Calculations on the reaction O-H* + HfCp(NMe2)3 → O-Hf(C5H5)(NMe2)2* + HNMe2 (HfCp(NMe2)3 = (cyclopentadienyl)tris(dimethylamido)hafnium) at a full inhibitor layer of 1,2,4-triazole (bound by triazole + OH* → C2H2N3* + H2O; 3.4 per nm²) on amorphous SiO2 with 4.1 OH per nm² (1.45 nm² cell) with HSE06-D3(BJ)//r2SCAN+rVV10 (remark: not checked against measurements; from a constrained structure, not a true saddle; one patch of a glass that a learned potential made; the slab has a lower form) yield a transition-state energy relative to the separated reactants of 0.88 eV, an activation energy from the adsorbed state of 1.78 eV and an inhibitor-induced shift in transition-state energy (inhibited minus uninhibited surface, each at its best site) of 2.55 eV. Calculations on the V + Nb system (two neutral atoms in free space) (lowest electronic state found, unrestricted calculation) with scalar-relativistic r2SCAN yield a net number of unpaired electrons at 0.6 Å of 0.00, a net number of unpaired electrons at 0.7 Å of 0.00, a net number of unpaired electrons at 0.8 Å of 0.00, a net number of unpaired electrons at 0.9 Å of 0.00, a net number of unpaired electrons at 1 Å of 0.00 and a net number of unpaired electrons at 1.1 Å of 0.00. Calculations on HfCl4 adsorbed on bare amorphous HfO₂ surface (1.19 nm² surface unit cell) with r2SCAN+rVV10 (remark: one patch of a glass that a learned potential made; the adsorbed molecule has a nearly broken bond) yield a non-dissociative adsorption energy (negative if bound) of -3.71 eV. With r2SCAN meta-GGA, we obtain for a V_O filled by one H in amorphous In-Zn-O, In:Zn = 1:1 (remark: a learned potential made the glass; not checked against measurements) a standard deviation of the per-H reaction energy for H uptake by the vacancy from H₂ gas across sites, charge state 0 when empty, +1 when filled, EF at the conduction band minimum of 0.28 eV and a standard deviation of the per-H reaction energy for H uptake by the vacancy from H₂ gas across sites, charge state +2 when empty, +1 when filled, EF at the conduction band minimum of 0.36 eV. With harmonic transition-state theory on optB88-vdW//rev-vdW-DF2, we obtain for *CH₃CH₂CH₂C → *CH₃CH₂CHC + *H over Ru(101̄5) (remark: the same calculation in rev-vdW-DF2 missed its lab check on barriers) a lg(k_fwd/s⁻¹) at 200 °C of 8.5, a lg(k_fwd/s⁻¹) at 300 °C of 9.3, a lg(k_fwd/s⁻¹) at 400 °C of 9.8 and a base-10 logarithm of the per-site reverse rate constant in s⁻¹ at 300 °C and unit coverages of 5.2. With r2SCAN + T-matrix and Boltzmann transport, we obtain for the point defect Er_Si in zincblende GeSi (ordered model, q = -1, Er relaxed off-site, without phonon–carrier scattering, n_def = 1×10²⁰ cm⁻³) (remark: this method missed its lab check on dopants that give free carriers; the real, disordered material conducts heat much less well; rough, as an atom is too loosely held to be harmonic) a κ_lat at 300 K with the defects modeled as pure mass disorder of 45.3 W/(m K) and a κL (300 K, defect IFC perturbation only) of 26.1 W/(m K). With RPBE + defect scattering theory, we obtain for Pd2Si (P-62m) (remark: not checked against measurements; the crystal distorts easily, so it may depend on the cell; a host atom left its site as it relaxed; may depend on the cell's size; may not be converged with the cell's size) a ρ0 per at.% of excess Si, dilute limit, excess accommodated by Si interstitials of 53.6 μΩ·cm. Calculations on the coincidence interface of Al-terminated θ-CuAl2(001) with N-terminated WC-type TaN(0001) (matched at 3:15 surface cells, rotated by 15°, TaN strained by 0.1% and -3.7%) with RPBE (remark: not checked against measurements; an idealized interface; the partner is strained, as a thick film wouldn't be; a lower structure may exist) yield a work of separation for cleavage within the CuAl₂, with its interfacial layer left attached of 2.02 J/m2. Calculations on the reaction O-ZnEt* + H2O → O-Zn(OH)* + C2H6 (co-reactant's ligand exchange; following O-H* + ZnEt2 → O-ZnEt* + C2H6; the grafted Zn is bonded to two O of the surface) on a-InGaZnO₄ with 6.9 OH/nm² (surface cell area 1.16 nm²) with ωB97M-V//r2SCAN+rVV10 (remark: not checked against measurements; one patch of a glass that a learned potential made) yield an E_ads of the unreacted molecule (negative = bound) of -0.94 eV, an energy change on going from the separated reactants to the separated products of -0.35 eV, a reaction energy from separated reactants to separated products, best site found of -0.90 eV, a product-complex energy relative to the separated reactants (products adsorbed, not yet desorbed) of -0.72 eV and a ΔE_des of the gaseous product of 0.38 eV. With PBEsol on HSE06 geometries, we obtain for the point defect Cl_N in AlN (charge +1, spin 1/2, about Cs symmetry, nucleus: Al with 4 N at 1.90 to 1.93 Å and 1 Al at 2.59 Å, 2.59 Å from the atom with the most spin, mean of 2 alike) a quadrupole coupling constant CQ(²⁷Al) of 2.53 MHz and a site spin magnetisation (Voronoi-cell integration) of 0.092 electrons. Calculations on La–Y co-doped polar o-phase Hf₀.₅Zr₀.₅O₂ (Pca2_1) with La on 3.12% and Y on 3.12% of cation sites, compensated by vacancies on 1.56% of O sites (unstressed, a single quasi-random Hf₁₅Zr₁₅LaYO₆₃ supercell, uniform P reversal in which polar and spacer layers trade places) with r2SCAN+rVV10 (remark: the band's highest image may be no saddle; another path to the same state is lower) yield a VTS per cation of 36.61 Å^3 and a calculated energy gap (at the transition state) of 4.0 eV. Calculations on Ca-Hf co-doped wurtzite AlN with 16.7% Ca and 16.7% Hf on the cation sites ((0001) film, biaxial strain ε = -3%, one quasi-random cation arrangement in an Al₃₂Ca₈Hf₈N₄₈ cell) with r2SCAN meta-GGA (remark: the same calculation in r2SCAN+rVV10 missed its lab check) yield an ε∞ (E ⊥ c) of 4.94 and an optical dielectric constant along the c-axis of 5.10. Calculations on GaMe3 adsorbed on bare Ge(100), with buckled dimers (p(2×2)) (intact molecule, surface coverage 0.78 nm^-2) with RPA+rSE@PBEsol//r2SCAN+rVV10 (remark: not checked against measurements; distant slab atoms move, so it may depend on the cell's size; at best metastable, as a reacted form is lower in r2SCAN+rVV10) yield a binding energy to the surface (negative if bound) of -0.54 eV. Calculations on gaseous AgI (name: silver monoiodide) with ωB97M-V without VV10//ωB97X-D3(BJ) yield a dipole moment of 5.55 D. With r2SCAN+rVV10, we obtain for a bilayer of α-In2Se3-type In2S3 (fourfold side down) on α-In2Se3-type In2S3 (fourfold side up) in AcBbA BcCaB stacking (sites lettered from the bottom, anions in capitals, in an applied vertical field D/ε0, positive upward, atoms held fixed) (remark: not checked against measurements) a clamped-ion out-of-plane polarizability per unit area over ε_0 (derivative of the potential step with respect to the field) of 15.38 Å. With a mean-field microkinetic model on optB88-vdW//rev-vdW-DF2 (worse than guessing on published processes), we obtain for thermal ALD of NiSi on Ni/Si-terminated NiSi(111) from Ni(PF3)4, then SiCl4, then H2 (doses: 10 Pa for 2 s then 100 Pa for 10 s then 100 Pa for 10 s, with 5 s purges) (remark: this model missed its lab check; no growth of NiSi; that may be false, as this functional puts deposition too far uphill; not yet steady) a net Ni loading per cycle at T = 400 °C of 0.00 atoms/nm² and a net Si loading per cycle at T = 400 °C of 0.00 atoms/nm². Calculations on P-doped Mo(111) (one substitutional P in the topmost layer) with rev-vdW-DF2 yield a P height above the topmost atoms of the clean surface of -0.08 Å, a P offset from the lattice site of 0.08 Å, a P–Mo nearest-neighbour distance of 2.46 Å, a Bader charge on P of -0.83 e and a Δr_max (host atoms) of 0.09 Å. Calculations on sulfur at the coincidence-lattice interface of iridium (111) with the titanium-terminated (111) face of TiN (solute coverage 1 atom per 1.02 nm², 16:13 coincidence cell, 13.9° rotation, TiN strained 0.8% and 0.8%) with r2SCAN meta-GGA (remark: not checked against measurements; an idealized interface, with no sites tried inside the TiN) yield a solute segregation energy to the lowest-energy site from a substitutional site in bulk Ir (negative if bound) of -1.01 eV. With PBE0-D3(BJ)//ωB97X-D3(BJ), we obtain for electron ionization of gaseous AlH(PH₃) with neutral loss of AlH to leave PH₃⁺ and 2 free electrons (remark: not checked against measurements) a thermochemical threshold at 0 K of 10.09 eV. With RPBE//rev-vdW-DF2, we obtain for the reaction AlH(CH3)Cl* → AlH(CH3)* + Cl* on Al-terminated Al3Ti(110) (remark: this method puts whole depositions too far uphill) a ΔE_rxn (species adsorbed separately) of 0.15 eV. Calculations on the Ge + Lu system (two neutral atoms in free space) (Ge → Lu (at rest), vs. E_lab, classical scattering on the repulsive part of V(r), lowest state found) with scalar-relativistic r2SCAN (remark: not checked against measurements) yield a nuclear stopping cross-section Sn(E) at E = 142 eV of 266 eV Å², a nuclear stopping cross-section Sn(E) at E = 425 eV of 509 eV Å², a nuclear stopping cross-section Sn(E) at E = 1415 eV of 963 eV Å² and a nuclear stopping cross-section Sn(E) at E = 4245 eV of 1620 eV Å². Calculations on Ta single atom on pristine 1H-phase WSe₂ monolayer, free-standing with r2SCAN+rVV10 (remark: not checked against measurements; a trap on the path costs more to leave; the highest hop lies on one face, not in the crossing; assumes that the spin changes freely) yield an out-of-plane migration barrier through the layer from the landing site of 0.41 eV. Calculations on gaseous Al(C2H5)2Br (10 Pa in 100 Pa of N2) with unimolecular rate theory on r2SCAN-D4//PBE0-D3(BJ) (remark: the same calculation in ωB97M-V missed its lab check on main-group rates) yield a log10 of the summed rate of all one-step unimolecular decomposition pathways in s⁻¹ at 100 °C of -4.5, a log10 of the summed rate of all one-step unimolecular decomposition pathways in s⁻¹ at 200 °C of -0.8, a log10 of the summed rate of all one-step unimolecular decomposition pathways in s⁻¹ at 300 °C of 1.6, a log10 of the summed rate of all one-step unimolecular decomposition pathways in s⁻¹ at 400 °C of 3.4 and a T_dec (total one-step unimolecular decomposition rate = 0.01 s⁻¹) of 165 °C. With transition-state theory on rev-vdW-DF2//r2SCAN+rVV10, we obtain for the reaction [C4H12NSi]* + Mo(cht)(CO)3 → [C4H12NSi]Mo(cht)(CO)2* + CO (Mo(cht)(CO)3 = tricarbonyl(cycloheptatriene)molybdenum) at a full inhibitor layer of bis(dimethylamino)dimethylsilane (bound by SiMe2(NMe2)2 + H* → SiC4H12N* + C2H7N; 1.8 per nm²) on a-Al₂O₃ (7.2 OH/nm²) (surface cell area 1.11 nm², p = 10 Pa) (remark: not checked against measurements; a spectator ligand has slipped on or left its metal; an unconfirmed saddle; one patch of a glass that a learned potential made; the slab has a lower form; with estimated vibrations) a log10(r_net / s⁻¹) per site at 150 °C, competing reactions neglected of -18.3, a log10(r_net / s⁻¹) per site at 250 °C, competing reactions neglected of -15.3 and a log10(r_net / s⁻¹) per site at 350 °C, competing reactions neglected of -13.1. Calculations on solid C3H9NOSi (SMILES CC(C)=NO[SiH3]) (P21/c phase, molecular solid, 4 formula units in each primitive cell) with rev-vdW-DF2 yield a mean bond length ⟨d(Si–O)⟩ of 1.703 Å, a nearest Si–O distance between neighboring molecules of 2.97 Å, a shortest Si···Si contact between neighboring molecules of 3.81 Å and a nearest N–H distance between neighboring molecules of 2.55 Å. With scalar-relativistic Hartree-Fock, we obtain for the Cu + Hf system (two neutral atoms in free space) (lowest electronic state found, relative to the separated-atom limit) (remark: not checked against measurements) a two-body interaction energy at 0.35 Å separation of 7434.9 eV, a two-body interaction energy at 0.4 Å separation of 4992.8 eV, a two-body interaction energy at 0.45 Å separation of 3473.1 eV, a two-body interaction energy at 0.5 Å separation of 2484.3 eV, a two-body interaction energy at 0.6 Å separation of 1329.6 eV and a two-body interaction energy at 0.7 Å separation of 719.8 eV. Calculations on P in the Σ = 5 (310) symmetric tilt boundary of fcc Ir, tilt axis [001] (interstitial, 1.07 solute atoms/nm²) with r2SCAN meta-GGA yield a d_min(P-Ir) of 2.30 Å, a Bader charge qB of the P impurity of 0.28 e and a Δδn (normal expansion, relative to clean GB) of 0.10 Å. With PBEsol on r2SCAN+rVV10 geometries, we obtain for a (001) superlattice of rutile TiO2 and SnO2 (1 and 1 cation planes in turn, stress-free, space group Cmm2, the ideal rutile cell's axes a ≤ b) (remark: not checked against measurements) an a-axis Born effective charge averaged over the O atoms of -2.50 e, an average Born effective charge of O along the b axis of -2.50 e and a mean oxygen Born dynamical charge along c of -2.86 e. With PBEsol (partly with r2SCAN force constants) + T-matrix and Boltzmann transport, we obtain for F on O's site in α-Ga2O3 (R-3c) (charge +1, no free-carrier scattering, 1e20 defects/cm³, averaged over directions) (remark: the same calculation in r2SCAN missed its lab check on dopants that give free carriers; the defect's scattering is probably a little low) a lattice thermal conductivity (LTC) at T = 200 K of 24.9 W/(m K), a lattice thermal conductivity (LTC) at T = 400 K of 10.6 W/(m K) and a lattice thermal conductivity (LTC) at T = 600 K of 6.96 W/(m K). With r2SCAN + Boltzmann transport with a constant mean free path, we obtain for Cu3SbSe4 (I-42m) (r2SCAN structure) (remark: not checked against measurements) a transverse Lorentz-force magnetoresistance Δρ/ρ (mean over three axes, B × MFP = 100 T nm) of 2.2 %, a transverse Lorentz-force magnetoresistance Δρ/ρ (mean over three axes, B × MFP = 1000 T nm) of 69 %, an orbital Δρ∥/ρ0 averaged over three axes at Bℓ = 100 T·nm of 1.9 % and an orbital Δρ∥/ρ0 averaged over three axes at Bℓ = 1000 T·nm of 29 %. With B3LYP-D4/C-PCM, we obtain for the first transition state in the aqueous cleavage of the Si-Si bond of Si(SiH3)3-SiH3 (a cluster model of silicon) by OH⁻ (3 further explicit waters, etchant at 1 mol/L, direct path with no adduct; at this point: Si-O forms, Si-Si breaks and H transfer) a Si–Si distance to the leaving group of 2.406 Å, an imaginary frequency magnitude of 120 cm-1, an incipient Si–O bond length of 2.308 Å and an angle θ between the incipient bond and the bond to the leaving group (LG) of 179 deg. With PBE0-D3(BJ), we obtain for the gas-phase reaction GeH3Et → GeH2 + C2H6 (remark: the same calculation in ωB97M-V missed its lab check) an enthalpy of activation at 298 K (one step) of 236.1 kJ/mol and an entropy of activation at 298 K and 1 bar (one step) of 10 J/(mol K).